[GGA-PBEsol] CuAu-I-type Ga₂AsSb: mean nearest-neighbour distance = 2.523 angstrom, lattice parameter a = 4.167 angstrom, unit-cell parameter c = 5.889 angstrom, average distance from the Ga site to its 4 nearest neighbors = 2.553 angstrom
[PBE+D3(BJ)] WSeS in P-6m2, -2.25% uniaxial strain along [11-20], other dimensions held: mean nearest-neighbour distance = 2.451 angstrom, distance from sulfur to the closest atom in its first coordination shell = 2.400 angstrom, maximum first-shell S–neighbour separation r_max = 2.422 angstrom
[GGA-PBEsol] hexagonal close-packed elemental potassium (remark: doubtful): mean nearest-neighbour distance = 4.646 angstrom, lattice parameter a = 4.652 angstrom, unit-cell parameter c = 7.582 angstrom, minimum nearest-neighbour distance for K = 4.646 angstrom
[r²SCAN] NaY₂FeO₆ in R-3, uniaxial strain ∥ [0001]: +3%, transverse dimensions constant: mean nearest-neighbour distance = 1.971 angstrom, distance from oxygen to the closest atom in its first coordination shell = 1.857 angstrom, maximum first-shell O–neighbour separation r_max = 1.857 angstrom
[GGA-PBE] Sr₃TiMoO₇ in I4mm, (100) biaxial strain, ε∥ = +3%, ε⊥ = 0: mean nearest-neighbour distance = 2.173 angstrom, distance from oxygen to the closest atom in its first coordination shell = 1.969 angstrom, maximum first-shell O–neighbour separation r_max = 2.124 angstrom
[PBE+D3(BJ)] Cu₂CdSiO₄ in P-3m1, at the lattice parameters of Cu₂CdGeO₄: mean nearest-neighbour distance = 2.045 angstrom, average distance from the Si site to its 6 nearest neighbors = 1.955 angstrom
[GGA-PBE] HfZr₄C₂N₃ in Cm, (001) biaxial strain, ε∥ = -2.4%, ε⊥ = 0: mean nearest-neighbour distance = 2.257 angstrom, distance from carbon to the closest atom in its first coordination shell = 2.239 angstrom, maximum first-shell C–neighbour separation r_max = 2.314 angstrom
[GGA-PBEsol] Sc₂ZnPb in P4/mmm, uniaxial strain ∥ [100]: +4.5%, transverse dimensions constant: mean nearest-neighbour distance = 2.998 angstrom, distance from zinc to the closest atom in its first coordination shell = 2.956 angstrom, maximum first-shell Zn–neighbour separation r_max = 2.956 angstrom
[GGA-PBEsol] InCo₃BiS₂ in R-3m, (0001) biaxial strain, ε∥ = +3%, ε⊥ = 0: mean nearest-neighbour distance = 2.323 angstrom, distance from indium to the closest atom in its first coordination shell = 2.719 angstrom, maximum first-shell In–neighbour separation r_max = 2.719 angstrom
[GGA-PBE] 2H-CuInO2 in P63/mmc, +3.6% biaxial strain in the (0001) plane, other dimensions held: mean nearest-neighbour distance = 1.965 angstrom, distance from copper to the closest atom in its first coordination shell = 1.864 angstrom, maximum first-shell Cu–neighbour separation r_max = 1.864 angstrom
[GGA-PBEsol] BaSrZrPbO₆ in Pmmm, at the lattice parameters of BaSrZrTiO₆: mean nearest-neighbour distance = 2.177 angstrom, average distance from the Pb site to its 6 nearest neighbors = 2.047 angstrom
[GGA-PBE] Ca₃Ag₃P₂Sb in P-6, at the lattice parameters of Ca₃Ag₃P₂As: mean nearest-neighbour distance = 2.775 angstrom, average distance from the Sb site to its 9 nearest neighbors = 2.999 angstrom